{"formula": "ZrCuCsSe3", "sg": "Cmcm, No. 63", "case": "neutral zirconium-on-copper antisite, 36-atom cell", "xc": "r2SCAN", "mean outward displacement of first-shell atoms from the defect site [Å]": 0.143, "greatest distance moved by any host atom [Å]": 0.245}
{"formula": "GeCr2VSe6", "sg": "R3, No. 146", "case": "neutral vanadium vacancy defect, 40-atom cell", "xc": "r2SCAN", "mean outward displacement of first-shell atoms from the defect site [Å]": -0.021, "greatest distance moved by any host atom [Å]": 0.249}
{"formula": "Sn2Pd13", "sg": "P-1, No. 2", "case": "neutral tin vacancy defect, 30-atom cell", "xc": "r2SCAN", "mean outward displacement of first-shell atoms from the defect site [Å]": -0.042, "greatest distance moved by any host atom [Å]": 0.056}
{"formula": "Zr2S3", "sg": "R-3, No. 148", "case": "neutral zirconium vacancy defect (site 1 of 3), 40-atom cell", "xc": "r2SCAN", "mean outward displacement of first-shell atoms from the defect site [Å]": 0.053, "greatest distance moved by any host atom [Å]": 0.103}
{"formula": "Ru2LaGeN", "sg": "Cmcm, No. 63", "case": "neutral lanthanum vacancy defect, 30-atom cell", "xc": "r2SCAN", "mean outward displacement of first-shell atoms from the defect site [Å]": 0.093, "greatest distance moved by any host atom [Å]": 0.187}
{"formula": "Mn3Cs2Te4", "sg": "Ibam, No. 72", "case": "neutral cesium vacancy defect, 36-atom cell", "xc": "r2SCAN", "remark": "not the ground state", "mean outward displacement of first-shell atoms from the defect site [Å]": -0.028, "greatest distance moved by any host atom [Å]": 0.240}
{"formula": "ScY2MgC", "sg": "P4/mmm, No. 123", "case": "neutral yttrium vacancy defect, 30-atom cell", "xc": "r2SCAN", "mean outward displacement of first-shell atoms from the defect site [Å]": 0.164, "greatest distance moved by any host atom [Å]": 0.173}
{"formula": "HfZrW2C4", "sg": "C2/m", "case": "neutral C vacancy (next to 1 Hf, 3 W and 2 Zr), 32-atom cell", "xc": "r2SCAN", "mean outward displacement of first-shell atoms from the defect site [Å]": 0.103, "greatest distance moved by any host atom [Å]": 0.144}
{"formula": "HgMgSe2", "sg": "I-42d, No. 122", "case": "neutral mercury-on-magnesium antisite, 32-atom cell", "xc": "r2SCAN", "mean outward displacement of first-shell atoms from the defect site [Å]": 0.088, "greatest distance moved by any host atom [Å]": 0.089}
{"formula": "In3AlP4", "sg": "I-42m", "case": "neutral Al vacancy, 32-atom cell", "xc": "PBEsol", "mean outward displacement of first-shell atoms from the defect site [Å]": -0.238, "greatest distance moved by any host atom [Å]": 0.244}
{"formula": "ZrAg3NaSe4", "sg": "P-43m, No. 215", "case": "neutral selenium vacancy defect, 36-atom cell", "xc": "r2SCAN", "mean outward displacement of first-shell atoms from the defect site [Å]": -0.511, "greatest distance moved by any host atom [Å]": 0.992}
{"formula": "K2TeBr4I2", "sg": "I4/m, No. 87", "case": "neutral potassium vacancy defect, 36-atom cell", "xc": "r2SCAN", "mean outward displacement of first-shell atoms from the defect site [Å]": 0.063, "greatest distance moved by any host atom [Å]": 0.102}